First-principles data

Task: estimate the DFT (r2SCAN) result for chalcopyrite AgAlS2 (I-42d).
Answer: maximum thickness-shear electromechanical coupling coefficient k² 6.3 %, largest thin-film piezoelectric coefficient e31,f 0.37 C m⁻² and maximum energy harvesting figure of merit 2.0 GPa

Task: estimate the DFT (r2SCAN) result for Mg2SiO4 (I-42d).
Answer: maximum thickness-shear electromechanical coupling coefficient k² 16.1 %, largest thin-film piezoelectric coefficient e31,f 1.24 C m⁻² and maximum energy harvesting figure of merit 19.0 GPa

Q: What does DFT (r2SCAN) give for Nd(HCO₂)₃ (R3m)?
A: The maximum thickness-shear electromechanical coupling coefficient k² is 4.2 %, the largest thin-film piezoelectric coefficient e31,f is 0.38 C m⁻² and the maximum energy harvesting figure of merit is 2.2 GPa.

Q: What does DFT (r2SCAN) give for BaZnSnF₆ (P3)?
A: The maximum thickness-shear electromechanical coupling coefficient k² is 12.9 %, the largest thin-film piezoelectric coefficient e31,f is 1.99 C m⁻² and the maximum energy harvesting figure of merit is 9.0 GPa.

Q: What does r2SCAN+U and HSE06 give for brownmillerite-type Ca₂Cr₂O₅?
A: The maximum thickness-shear electromechanical coupling coefficient k² is 1.4 %, the largest thin-film piezoelectric coefficient e31,f is 0.66 C m⁻² and the maximum energy harvesting figure of merit is 3.1 GPa.

Q: What does r2SCAN and HSE06 give for SrRhTeO₆ (P312)?
A: The maximum thickness-shear electromechanical coupling coefficient k² is 0.7 %, the largest thin-film piezoelectric coefficient e31,f is 0.28 C m⁻² and the maximum energy harvesting figure of merit is 0.78 GPa.

Task: estimate the DFT (r2SCAN) result for ferroelectric PbBi₂Nb₂O₉.
Answer: maximum thickness-shear electromechanical coupling coefficient k² 79.4 %, largest thin-film piezoelectric coefficient e31,f 8.28 C m⁻² and maximum energy harvesting figure of merit 42.9 GPa

Q: What does DFT (r2SCAN) give for RbNbB2O6 (Pmn21)?
A: The maximum thickness-shear electromechanical coupling coefficient k² is 0.8 %, the largest thin-film piezoelectric coefficient e31,f is 0.58 C m⁻² and the maximum energy harvesting figure of merit is 3.5 GPa.

Q: What does r2SCAN+rVV10 and r2SCAN give for KSbP₂Se₆ (P2₁)?
A: The maximum thickness-shear electromechanical coupling coefficient k² is 3.4 %, the largest thin-film piezoelectric coefficient e31,f is 0.22 C m⁻² and the maximum energy harvesting figure of merit is 0.43 GPa.

Q: What does DFT (r2SCAN) give for ordered Mg₀.₇₅Zn₀.₂₅O (Cm)?
A: The maximum thickness-shear electromechanical coupling coefficient k² is 30.4 %, the largest thin-film piezoelectric coefficient e31,f is 1.78 C m⁻² and the maximum energy harvesting figure of merit is 38.3 GPa.

Q: What does r2SCAN+rVV10 and r2SCAN give for ordered Mg₀.₅Zn₀.₅Te (R3m)?
A: The maximum thickness-shear electromechanical coupling coefficient k² is 0.2 %, the largest thin-film piezoelectric coefficient e31,f is 0.07 C m⁻² and the maximum energy harvesting figure of merit is 0.06 GPa.

Q: What does r2SCAN+U and PBEsol+U give for MgCo₂F₆ (R3)?
A: The maximum thickness-shear electromechanical coupling coefficient k² is 0.5 %, the largest thin-film piezoelectric coefficient e31,f is 0.16 C m⁻² and the maximum energy harvesting figure of merit is 0.56 GPa.

Task: estimate the r2SCAN+rVV10 and r2SCAN result for AgInTeSe (Cc).
Answer: maximum thickness-shear electromechanical coupling coefficient k² 2.0 %, largest thin-film piezoelectric coefficient e31,f 0.23 C m⁻² and maximum energy harvesting figure of merit 0.5 GPa

Task: estimate the DFT (r2SCAN) result for AgZn₂GaO₄ (I4̄2m).
Answer: maximum thickness-shear electromechanical coupling coefficient k² 11.5 %, largest thin-film piezoelectric coefficient e31,f 0.85 C m⁻² and maximum energy harvesting figure of merit 8.1 GPa

Q: What does r2SCAN+rVV10 and r2SCAN give for SrLaAsTe (R3m)?
A: The maximum thickness-shear electromechanical coupling coefficient k² is 0.4 %, the largest thin-film piezoelectric coefficient e31,f is 0.18 C m⁻² and the maximum energy harvesting figure of merit is 0.23 GPa.

Q: What does DFT (r2SCAN) give for CaAlO(BO₃) (Ccc2)?
A: The maximum thickness-shear electromechanical coupling coefficient k² is 3.4 %, the largest thin-film piezoelectric coefficient e31,f is 0.60 C m⁻² and the maximum energy harvesting figure of merit is 4.8 GPa.

Task: estimate the r2SCAN+U+rVV10 and HSE06 result for CoMnSe₂ (P4̄m2).
Answer: maximum thickness-shear electromechanical coupling coefficient k² 2.6 %, largest thin-film piezoelectric coefficient e31,f 0.22 C m⁻² and maximum energy harvesting figure of merit 0.7 GPa

Task: estimate the DFT (r2SCAN) result for Zn₂GaTaN₄ (Pmn2₁).
Answer: maximum thickness-shear electromechanical coupling coefficient k² 2.4 %, largest thin-film piezoelectric coefficient e31,f 0.62 C m⁻² and maximum energy harvesting figure of merit 3.4 GPa

Q: What does r2SCAN+U and HSE06 give for NiFeV₄O₁₂ (C2)?
A: The maximum thickness-shear electromechanical coupling coefficient k² is 1.4 %, the largest thin-film piezoelectric coefficient e31,f is 0.29 C m⁻² and the maximum energy harvesting figure of merit is 0.88 GPa.

Task: estimate the r2SCAN+rVV10 and r2SCAN result for ordered Mg₀.₂₅Hg₀.₇₅Te (P4̄3m).
Answer: maximum thickness-shear electromechanical coupling coefficient k² 0.3 %, largest thin-film piezoelectric coefficient e31,f 0.11 C m⁻² and maximum energy harvesting figure of merit 0.1 GPa

Q: What does DFT (r2SCAN) give for Y₆ZnSi₂S₁₄ (P3)?
A: The maximum thickness-shear electromechanical coupling coefficient k² is 27.3 %, the largest thin-film piezoelectric coefficient e31,f is 2.11 C m⁻² and the maximum energy harvesting figure of merit is 16.8 GPa.

Task: estimate the r2SCAN+rVV10 and r2SCAN result for Cu₂HgSiTe₃S (Cm).
Answer: maximum thickness-shear electromechanical coupling coefficient k² 3.6 %, largest thin-film piezoelectric coefficient e31,f 0.58 C m⁻² and maximum energy harvesting figure of merit 2.4 GPa

Q: What does r2SCAN+rVV10 and r2SCAN give for Ga₂AlAsTe₃ (Cm)?
A: The maximum thickness-shear electromechanical coupling coefficient k² is 0.9 %, the largest thin-film piezoelectric coefficient e31,f is 0.12 C m⁻² and the maximum energy harvesting figure of merit is 0.12 GPa.

Q: What does r2SCAN+rVV10 and r2SCAN give for Ca4P2Te (I-42d)?
A: The maximum thickness-shear electromechanical coupling coefficient k² is 2.3 %, the largest thin-film piezoelectric coefficient e31,f is 0.38 C m⁻² and the maximum energy harvesting figure of merit is 0.98 GPa.